Computed values

formula & case & method & remark & pre-reaction complex (PRC) formation energy from the free gas molecule and the empty glass host [eV] \\
\hline
organosilicate glass (SiCOH) with two methyl groups to three Si (modelled as Si27C18O45H54) & reaction Si-CH3 + CH3OH → Si-OCH3 + CH4 of one molecule with one Si-CH3 bond, at one 1.83 Å bond picked for a low transition state, with the attacked Si bonded to 3 O and 1 C, and the leaving C to 3 H and 1 Si at angles of 111°, 111° and 111° to the bond & r2SCAN+rVV10 & not checked against measurements; the glass is a bond-switching model & -0.57 \\